DFT results

Formula, Symmetry, Functional, Remark, Energy of formation [eV/atom]
NaPb4B3N6, "Im-3m, No. 229", HSE06 hybrid DFT, -, 0.00
Cu2GaAsSe4, I-42m, r2SCAN meta-GGA, -, -0.27
RbNbI2Cl4, "P-1, No. 2", DFT (PBEsol), -, -1.31
Ce3UB3C5, "Pmm2, No. 25", DFT (PBEsol), -, -0.32
Cd2SPo, I-42d, r2SCAN meta-GGA, -, -0.55
MgTi, "P4/nmm, No. 129", HSE06 hybrid DFT, doubtful: it includes the strain energy of another functional's geometry, 0.03
CaPbGeO4, "Fdd2, No. 43", DFT (PBEsol), -, -2.02
Sc2Ir6B, "Fm-3m, No. 225", HSE06 hybrid DFT, doubtful: it includes the strain energy of another functional's geometry, -0.91